Within r2SCAN, LiTiGa₆ (P4/mmm) (spin-orbit: if heavy) is found to have a phonon-limited resistivity at 300 K along the most conductive direction (r2SCAN, with any spin-orbit correction) of 22.90 μΩ cm, a ratio of worst-direction to best-direction resistivity in r2SCAN, after any SOC correction of 1.16, a phonon contribution to the electrical resistivity at 77 K (Ziman formula) of 4.23 μΩ cm, a relative increase in electron-phonon resistivity with temperature at 300 K in r²SCAN (spin-orbit correction included, if any) of 0.358 % per K, an electron transport relaxation time τtr at 300 K (Drude model, r2SCAN, incl. any SOC correction) of 6.1 fs and a bare plasma frequency from the r2SCAN functional, after any correction for spin-orbit effects of 5.64 eV. Within r2SCAN, D019 Ti₃In (P6₃/mmc) is found to have a phonon-limited resistivity at 300 K along the most conductive direction (r2SCAN, with any spin-orbit correction) of 44.98 μΩ cm. Within r2SCAN, ZrGeSi (Cmcm) is found to have a phonon-limited resistivity at 300 K along the most conductive direction (r2SCAN, with any spin-orbit correction) of 14.90 μΩ cm. Within r2SCAN, SrAg12 (I4/mmm) is found to have a phonon-limited resistivity at 300 K along the most conductive direction (r2SCAN, with any spin-orbit correction) of 7.16 μΩ cm.